Simulation summary

ZnSTe (Te content 31.25%)/Ge heterostructure, strained to GaAs (110)
functional: HSE06 + spin-orbit coupling
hole barrier from the first layer into the second: -1.17 eV
theoretical first layer's gap: 1.95 eV
theoretical second layer's gap: 0.711 eV

Pnma SrCaGe(100) on R-3m CdCl2(0001)
functional: r²SCAN+rVV10 with HSE06 band edges
valence offset (film less substrate): 4.69 eV
conduction offset (film less substrate): 0.682 eV

double perovskite Ba2NiMoO6
functional: r²SCAN+U
theoretical least direct gap: 2.83 eV

Pm-3n V3Sn(100) on F-43m BP(100)
functional: r²SCAN+rVV10
shortest distance across: 1.99 Å